DFT results

monoclinic HfO2 (space group P21/c), O–H defect pair (O_i–H_i), in its lowest form at each charge by hybrid DFT (HSE06) (remark: the pair may not be bound; the supercell may bias an open shell's anisotropy; not checked against measurements) -> strain derivative of the defect formation energy, dE_f/dε, for biaxial tension in the (001) plane, q = +2, EF at the VBM -79 meV/%, first derivative of the defect formation energy with respect to tensile strain, [100] uniaxial stress, q = +2, Fermi level pinned at the top of the valence band -3 meV/%
rock-salt MgO, Sc on the Mg site, in its lowest form at each charge by hybrid DFT (HSE06) (remark: the supercell may bias an open shell's anisotropy; not checked against measurements) -> lower bound over defect orientations of the formation energy change per unit tensile biaxial strain in the (001) plane, defect charge 0 -120 meV/%, maximum dE_f/dε over defect orientations for biaxial tensile strain in the (001) plane, charge state 0 -75 meV/%, strain derivative of the defect formation energy for uniaxial stress along [110] (tensile strain positive), charge state 0, minimum over defect orientations -57 meV/%, dE_f/dε for uniaxial stress ∥ [110] (ε > 0 in tension, q = 0, max. over orientations) -36 meV/%